Q: What does r2SCAN give for LaCr2Al20 [Fd-3m]?
A: The average on-site harmonic force constant for lanthanum is 139 N/m, the average on-site harmonic force constant for chromium is 178 N/m and the average on-site harmonic force constant for aluminum is 103 N/m.

Q: What does r2SCAN give for SrMgPt [Pnma]?
A: The average on-site harmonic force constant for strontium is 70 N/m, the average on-site harmonic force constant for magnesium is 67 N/m and the average on-site harmonic force constant for platinum is 66 N/m.

Q: What does r2SCAN give for RbFe2S3 [Cmcm]?
A: The average on-site harmonic force constant for rubidium is 19 N/m, the average on-site harmonic force constant for iron is 190 N/m and the average on-site harmonic force constant for sulfur is 129 N/m.

Task: estimate the r2SCAN+rVV10 result for Sr3AlP3 [Pnma].
Answer: average on-site harmonic force constant for strontium 82 N/m, average on-site harmonic force constant for aluminum 129 N/m and average on-site harmonic force constant for phosphorus 107 N/m